Calculated properties

| formula | symmetry | system | theory | remark | result |
|---|---|---|---|---|---|
| NbN | No. 187 | Ta impurity, rich limits set by the pure elements or spontaneous vacancies, ignoring other compounds | RPBE on r2SCAN geometries | not checked against measurements; the whole cell distorts, so it may depend on the cell's size; this route is in doubt | Nb-rich equilibrium activation enthalpy of interstitial diffusion, with its most stable site as the zero of energy 13.51 eV; N-rich equilibrium activation enthalpy of interstitial diffusion, with its most stable site as the zero of energy 15.42 eV |
| Ti | No. 194 | Be impurity | optB86b-vdW on r2SCAN geometries | the same calculation in r2SCAN missed its lab check | activation energy for interstitial diffusion at equilibrium, referenced to the most stable site 1.84 eV |
| NbSi2 | P6222 | dissolved Ag, rich limits set by the pure elements or spontaneous vacancies, ignoring other compounds | RPBE on r2SCAN geometries | not checked against measurements | Nb-rich equilibrium activation enthalpy of interstitial diffusion, with its most stable site as the zero of energy 4.15 eV; Si-rich equilibrium activation enthalpy of interstitial diffusion, with its most stable site as the zero of energy 3.38 eV |
| TiSi | No. 62 | Ir impurity, rich limits set by the pure elements or spontaneous vacancies, ignoring other compounds | DFT-r2SCAN | not checked against measurements | Ti-rich equilibrium activation enthalpy of interstitial diffusion, with its most stable site as the zero of energy 5.68 eV; Si-rich equilibrium activation enthalpy of interstitial diffusion, with its most stable site as the zero of energy 4.56 eV |
| ZrSi₂ | No. 63 | Cu impurity, rich limits set by the pure elements or spontaneous vacancies, ignoring other compounds | PBEsol on r2SCAN geometries | not checked against measurements | Zr-rich equilibrium activation enthalpy of interstitial diffusion, with its most stable site as the zero of energy 3.76 eV; Si-rich equilibrium activation enthalpy of interstitial diffusion, with its most stable site as the zero of energy 2.62 eV |
| V₂N | No. 162 | Au impurity, rich limits set by the pure elements or spontaneous vacancies, ignoring other compounds | PBEsol on r2SCAN geometries | not checked against measurements | V-rich equilibrium activation enthalpy of interstitial diffusion, with its most stable site as the zero of energy 4.06 eV; N-rich equilibrium activation enthalpy of interstitial diffusion, with its most stable site as the zero of energy 5.75 eV |
| VN | No. 187 | Cd impurity, rich limits set by the pure elements or spontaneous vacancies, ignoring other compounds | optB86b-vdW on r2SCAN geometries | not checked against measurements; a structure wasn't relaxed in its final electronic state | V-rich equilibrium activation enthalpy of interstitial diffusion, with its most stable site as the zero of energy 10.22 eV; N-rich equilibrium activation enthalpy of interstitial diffusion, with its most stable site as the zero of energy 12.95 eV |
| Ta₂C | No. 164 | In impurity, rich limits set by the pure elements or spontaneous vacancies, ignoring other compounds | RPBE on r2SCAN geometries | not checked against measurements | Ta-rich equilibrium activation enthalpy of interstitial diffusion, with its most stable site as the zero of energy 8.46 eV; C-rich equilibrium activation enthalpy of interstitial diffusion, with its most stable site as the zero of energy 9.45 eV |
| NiSi | Pnma | dissolved Cd, rich limits set by the pure elements or spontaneous vacancies, ignoring other compounds | DFT-r2SCAN | not checked against measurements | Ni-rich equilibrium activation enthalpy of interstitial diffusion, with its most stable site as the zero of energy 5.11 eV; Si-rich equilibrium activation enthalpy of interstitial diffusion, with its most stable site as the zero of energy 4.16 eV |
| MoC | P-6m2 | dissolved Ir, rich limits set by the pure elements or spontaneous vacancies, ignoring other compounds | RPBE on r2SCAN geometries | not checked against measurements | Mo-rich equilibrium activation enthalpy of interstitial diffusion, with its most stable site as the zero of energy 8.77 eV; C-rich equilibrium activation enthalpy of interstitial diffusion, with its most stable site as the zero of energy 9.14 eV |
| HfN | No. 225 | Nb impurity, rich limits set by the pure elements or spontaneous vacancies, ignoring other compounds | PBEsol on r2SCAN geometries | not checked against measurements | Hf-rich equilibrium activation enthalpy of interstitial diffusion, with its most stable site as the zero of energy 11.80 eV; N-rich equilibrium activation enthalpy of interstitial diffusion, with its most stable site as the zero of energy 13.70 eV |
| Ta4N5 | I4/m | dissolved Sn, rich limits set by the pure elements or spontaneous vacancies, ignoring other compounds | DFT-r2SCAN | not checked against measurements | Ta-rich equilibrium activation enthalpy of interstitial diffusion, with its most stable site as the zero of energy 5.35 eV; N-rich equilibrium activation enthalpy of interstitial diffusion, with its most stable site as the zero of energy 7.07 eV |
| TaSi2 | P6222 | dissolved In, rich limits set by the pure elements or spontaneous vacancies, ignoring other compounds | PBEsol on r2SCAN geometries | not checked against measurements | Ta-rich equilibrium activation enthalpy of interstitial diffusion, with its most stable site as the zero of energy 6.59 eV; Si-rich equilibrium activation enthalpy of interstitial diffusion, with its most stable site as the zero of energy 5.72 eV |
| Mo3Si | Pm-3n | dissolved Al, rich limits set by the pure elements or spontaneous vacancies, ignoring other compounds | DFT-r2SCAN | not checked against measurements; this route is in doubt | Mo-rich equilibrium activation enthalpy of interstitial diffusion, with its most stable site as the zero of energy 8.58 eV; Si-rich equilibrium activation enthalpy of interstitial diffusion, with its most stable site as the zero of energy 7.25 eV |
| MoP | No. 187 | Pd impurity, rich limits set by the pure elements or spontaneous vacancies, ignoring other compounds | optB86b-vdW on r2SCAN geometries | not checked against measurements | Mo-rich equilibrium activation enthalpy of interstitial diffusion, with its most stable site as the zero of energy 5.15 eV; P-rich equilibrium activation enthalpy of interstitial diffusion, with its most stable site as the zero of energy 6.52 eV |
| TiSi2 | Cmcm | dissolved Au, rich limits set by the pure elements or spontaneous vacancies, ignoring other compounds | DFT-r2SCAN | not checked against measurements | Ti-rich equilibrium activation enthalpy of interstitial diffusion, with its most stable site as the zero of energy 5.93 eV; Si-rich equilibrium activation enthalpy of interstitial diffusion, with its most stable site as the zero of energy 5.22 eV |
| TaN | No. 189 | Ni impurity, rich limits set by the pure elements or spontaneous vacancies, ignoring other compounds | RPBE on r2SCAN geometries | not checked against measurements; may not be converged with the cell's size; this route is in doubt | Ta-rich equilibrium activation enthalpy of interstitial diffusion, with its most stable site as the zero of energy 4.17 eV; N-rich equilibrium activation enthalpy of interstitial diffusion, with its most stable site as the zero of energy 6.14 eV |
| NiSi₂ | No. 225 | Ti impurity, rich limits set by the pure elements or spontaneous vacancies, ignoring other compounds | optB86b-vdW on r2SCAN geometries | not checked against measurements; this route is in doubt | Ni-rich equilibrium activation enthalpy of interstitial diffusion, with its most stable site as the zero of energy 5.03 eV; Si-rich equilibrium activation enthalpy of interstitial diffusion, with its most stable site as the zero of energy 4.57 eV |
| MoN | No. 62 | Pd impurity, rich limits set by the pure elements or spontaneous vacancies, ignoring other compounds | optB86b-vdW on r2SCAN geometries | not checked against measurements; the perfect host can distort, which makes this less sure; this route is in doubt | Mo-rich equilibrium activation enthalpy of interstitial diffusion, with its most stable site as the zero of energy 7.06 eV; N-rich equilibrium activation enthalpy of interstitial diffusion, with its most stable site as the zero of energy 8.14 eV |
| NbC | No. 225 | Pd impurity, rich limits set by the pure elements or spontaneous vacancies, ignoring other compounds | optB86b-vdW on r2SCAN geometries | not checked against measurements; this route is in doubt | Nb-rich equilibrium activation enthalpy of interstitial diffusion, with its most stable site as the zero of energy 6.72 eV; C-rich equilibrium activation enthalpy of interstitial diffusion, with its most stable site as the zero of energy 6.60 eV |
| RhSi | No. 62 | Ir impurity, rich limits set by the pure elements or spontaneous vacancies, ignoring other compounds | optB86b-vdW on r2SCAN geometries | not checked against measurements | Rh-rich equilibrium activation enthalpy of interstitial diffusion, with its most stable site as the zero of energy 3.85 eV; Si-rich equilibrium activation enthalpy of interstitial diffusion, with its most stable site as the zero of energy 5.42 eV |
| Ni₂Si | No. 62 | W impurity, rich limits set by the pure elements or spontaneous vacancies, ignoring other compounds | optB86b-vdW on r2SCAN geometries | not checked against measurements; this route is in doubt | Ni-rich equilibrium activation enthalpy of interstitial diffusion, with its most stable site as the zero of energy 4.79 eV; Si-rich equilibrium activation enthalpy of interstitial diffusion, with its most stable site as the zero of energy 5.31 eV |
| ZrN | No. 225 | Be impurity, rich limits set by the pure elements or spontaneous vacancies, ignoring other compounds | PBEsol on r2SCAN geometries | not checked against measurements | Zr-rich equilibrium activation enthalpy of interstitial diffusion, with its most stable site as the zero of energy 4.14 eV; N-rich equilibrium activation enthalpy of interstitial diffusion, with its most stable site as the zero of energy 5.98 eV |
| WC | P-6m2 | dissolved Ir, rich limits set by the pure elements or spontaneous vacancies, ignoring other compounds | DFT-r2SCAN | not checked against measurements | W-rich equilibrium activation enthalpy of interstitial diffusion, with its most stable site as the zero of energy 10.65 eV; C-rich equilibrium activation enthalpy of interstitial diffusion, with its most stable site as the zero of energy 11.11 eV |
| Pd₂Si | No. 189 | Ti impurity, rich limits set by the pure elements or spontaneous vacancies, ignoring other compounds | PBEsol on r2SCAN geometries | not checked against measurements | Pd-rich equilibrium activation enthalpy of interstitial diffusion, with its most stable site as the zero of energy 4.31 eV; Si-rich equilibrium activation enthalpy of interstitial diffusion, with its most stable site as the zero of energy 3.79 eV |
| Ta2N | P-31m | dissolved Na, rich limits set by the pure elements or spontaneous vacancies, ignoring other compounds | RPBE on r2SCAN geometries | not checked against measurements | Ta-rich equilibrium activation enthalpy of interstitial diffusion, with its most stable site as the zero of energy 7.01 eV; N-rich equilibrium activation enthalpy of interstitial diffusion, with its most stable site as the zero of energy 8.19 eV |